Simulation summary

Calculations on SrCaS2 (space group R-3m) with GGA-PBEsol yield a minimum optical phonon frequency ω_min at the Γ point (imaginary modes negative) of 130.8 1/cm, a one-third of the trace of the high-frequency dielectric tensor of 5.039, a κL (⊥ c, 300 K) of 9.385 W/m-K, a direction-averaged n(0) of 2.245 and a birefringence n∥ − n⊥ relative to the optic axis of 0.004.